Crystal & Symmetry & Case & expt. & Functional & Remark & Result \\
\hline
ordered Zr$_{0.5}$Ti$_{0.5}$C & P4/mmm & - & - & SCAN & - & D(E) averaged from about 0.4 eV below to about 0.4 eV above E$_{F}$ 0.146 states/eV per atom \\
B2 MgAg & - & - & C11 = 83.8 GPa (beta', single crystal, 300 K), C12 = 59.3 GPa (beta', single crystal, 77 K), C44 = 49.4 GPa (beta', single crystal, 200 K) & DFT-LDA & - & D(E) averaged from about 0.4 eV below to about 0.4 eV above E$_{F}$ 0.274 states/eV per atom; Voigt–Reuss–Hill shear modulus 33.78 GPa; VRH Young's modulus 89.14 GPa; C$_{11}$ 100.8 GPa; C$_{12}$ 73.08 GPa; C$_{44}$ 60.46 GPa \\
Ca$_{3}$Cd$_{2}$Hg intermetallic & P$\bar{3}$m1 & - & - & DFT-LDA & - & D(E) averaged from about 0.4 eV below to about 0.4 eV above E$_{F}$ 0.614 states/eV per atom; frequency of the highest optical mode at Γ in the computed cell 183.2 cm^-1; energy relative to the composition-weighted average of CaHg and CaCd in their Pm$\bar{3}$m forms -0.960 meV/atom \\
titanium aluminide (TiAl) & P$\bar{3}$m1 & m/n superlattice, m = 4, n = 4 & - & r2SCAN meta-GGA & - & D(E) averaged from about 0.4 eV below to about 0.4 eV above E$_{F}$ 0.802 states/eV per atom \\
ordered Mg$_{0.5}$Zn$_{0.5}$ & Pmma & - & - & LAK & - & D(E) averaged from about 0.4 eV below to about 0.4 eV above E$_{F}$ 0.244 states/eV per atom \\
rutile WO2 & P42/mnm & - & - & DFT (PBE) & - & D(E) averaged from about 0.4 eV below to about 0.4 eV above E$_{F}$ 0.283 states/eV per atom \\
In$_{3}$W intermetallic & Fm$\bar{3}$m & - & - & r2SCAN meta-GGA & - & D(E) averaged from about 0.4 eV below to about 0.4 eV above E$_{F}$ 0.990 states/eV per atom \\
In$_{3}$Sn intermetallic & I4/mmm & - & - & r2SCAN meta-GGA & doubtful: the k-mesh, or the interpolation on it, may be too coarse & D(E) averaged from about 0.4 eV below to about 0.4 eV above E$_{F}$ 0.438 states/eV per atom \\
lanthanum aluminum indium nitride (La$_{6}$AlInN$_{2}$) & Fm$\bar{3}$m & - & - & optB88-vdW & - & D(E) averaged from about 0.4 eV below to about 0.4 eV above E$_{F}$ 0.533 states/eV per atom \\
YMg intermetallic & R$\bar{3}$m & - & - & LAK & - & D(E) averaged from about 0.4 eV below to about 0.4 eV above E$_{F}$ 0.902 states/eV per atom \\
rhodium aluminide (RhAl) & R$\bar{3}$m & - & - & WC & doubtful & D(E) averaged from about 0.4 eV below to about 0.4 eV above E$_{F}$ 0.282 states/eV per atom \\
fcc Ir & Fm-3m & - & - & DFT (PBE) & - & D(E) averaged from about 0.4 eV below to about 0.4 eV above E$_{F}$ 0.989 states/eV per atom \\
CsCl-type ScCu & - & - & - & DFT (PBEsol) & - & D(E) averaged from about 0.4 eV below to about 0.4 eV above E$_{F}$ 0.805 states/eV per atom; Voigt–Reuss–Hill shear modulus 43.43 GPa; VRH Young's modulus 113.5 GPa; C$_{11}$ 141.7 GPa; C$_{12}$ 76.21 GPa; C$_{44}$ 52.48 GPa \\
tantalum niobium carbide (TaNbC) & P3m1 & m/n superlattice, m = 1, n = 1 & - & r2SCAN meta-GGA & - & D(E) averaged from about 0.4 eV below to about 0.4 eV above E$_{F}$ 0.307 states/eV per atom; Voigt–Reuss–Hill shear modulus 132.8 GPa; VRH Young's modulus 339.2 GPa; frequency of the highest optical mode at Γ in the computed cell 635.5 cm^-1; ħω_p (directional average) 3.362 eV; intraband plasma energy for polarisation parallel to the basal plane 3.254 eV \\
LaPdPb$_{2}$ intermetallic & P4/mmm & - & - & rSCAN & - & D(E) averaged from about 0.4 eV below to about 0.4 eV above E$_{F}$ 0.573 states/eV per atom \\
B2 nickel monoaluminide & Pm$\bar{3}$m & - & - & WC & - & D(E) averaged from about 0.4 eV below to about 0.4 eV above E$_{F}$ 0.443 states/eV per atom \\